DFT results

crystal	case	theory	remark	core-level C 1s binding-energy shift (relative to C bonded to H, 2 C and Hf in gaseous HfCp(NMe2)3) [eV]
pristine p(2×2)-reconstructed Si(100) with buckled dimers	C atom (bonded to H, 2 C and Hf; one of 5 alike) of intact adsorbed HfCp(NMe2)3, at a coverage of 0.85/nm²	PBEsol ΔSCF on r2SCAN+rVV10 geometries	not checked against measurements; partly dissociated, with a bond stretched by over 18%; less sure, as electrons probably drifted into a level that the hole pulls down	0.35